r²SCAN predicts that W2Li2P3Cl [R-3m] has an enthalpy of formation of -0.74 eV per atom.
r²SCAN gives BaPtGe3 [I4mm] an enthalpy of formation of -0.68 eV per atom.
r²SCAN predicts that Na2SiB3 [R-3m] has an enthalpy of formation of -0.09 eV per atom.
r²SCAN+U+rVV10 gives MnTl3Br5 [C2/m] an enthalpy of formation of -1.03 eV per atom.
r²SCAN predicts that ScBN2 [R-3m] has an enthalpy of formation of -1.55 eV per atom.
r²SCAN+rVV10 gives HfPaS4 [C2/m] an enthalpy of formation of -1.76 eV per atom.
PBE gives Cu2ZrSc2Si3 [Cmcm] an enthalpy of formation of -0.70 eV per atom.
PBE gives MnCoF6 [R-3] an enthalpy of formation of -2.14 eV per atom.
r²SCAN predicts that PtScSi2 [Pnma] has an enthalpy of formation of -0.90 eV per atom.
r²SCAN+rVV10 predicts that Na2NiC2 [P-3m1] has an enthalpy of formation of 0.10 eV per atom.
r²SCAN predicts that Mg12Ni2Cd3 [I4/mmm] has an enthalpy of formation of -0.09 eV per atom.
r²SCAN+rVV10 predicts that NdKSiS4 [P21] has an enthalpy of formation of -1.66 eV per atom.
r²SCAN+rVV10 gives InScCs2F6 [Fm-3m] an enthalpy of formation of -3.34 eV per atom.
Measurements on HfO2 (phase not stated) find a formation enthalpy of -1114 kJ/mol (298 K). r²SCAN+rVV10 predicts that hafnium(IV) oxide [P-3m1] has an enthalpy of formation of -3.54 eV per atom.
r²SCAN+U+rVV10 gives NaMnPO4·H2O [Pmn21] an enthalpy of formation of -2.02 eV per atom.
PBE gives Cs3TeI [Pnma] an enthalpy of formation of -1.21 eV per atom.
r²SCAN predicts that Gd3Mg [I4/mmm] has an enthalpy of formation of -0.02 eV per atom.
HSE06 gives TiZnLi2O4 [Pm] an enthalpy of formation of -2.36 eV per atom.
r²SCAN+U predicts that MnNi3O5 [C2/m] has an enthalpy of formation of -1.37 eV per atom.
r²SCAN predicts that PtFe3 [Fm-3m] has an enthalpy of formation of -0.18 eV per atom.
Experiment gives BaSO4 (Pnma) a formation enthalpy of -1473.2 kJ/mol (298 K). HSE06 predicts that barium sulphate [F-43m] has an enthalpy of formation of -2.21 eV per atom.
r²SCAN predicts that PtSrSi [P-6m2] has an enthalpy of formation of -0.96 eV per atom.
r²SCAN+D4 gives Hg4SeF2 [Fmm2] an enthalpy of formation of -0.81 eV per atom.
r²SCAN+rVV10 predicts that Tl3Cs2I5Br2 [P4/mmm] has an enthalpy of formation of -1.03 eV per atom.
r²SCAN+U+rVV10 gives CoMo(OH)6 [P21] an enthalpy of formation of -1.31 eV per atom.
r²SCAN gives Tc6Li8O25 [P1] an enthalpy of formation of -1.78 eV per atom.
r²SCAN gives ZnMg2LaN3 [P63/mmc] an enthalpy of formation of -0.86 eV per atom.
r²SCAN predicts that CuAgF4 [P21/c] has an enthalpy of formation of -1.57 eV per atom.
r²SCAN gives CrK2I4 [I4/mmm] an enthalpy of formation of -1.20 eV per atom.
r²SCAN+rVV10 predicts that YAgTe2 [P-421m] has an enthalpy of formation of -1.08 eV per atom.
r²SCAN+U predicts that Mn2Li2O5 [C2] has an enthalpy of formation of -2.06 eV per atom.
r²SCAN gives (H3O)CoCl3 [P63] an enthalpy of formation of -0.94 eV per atom.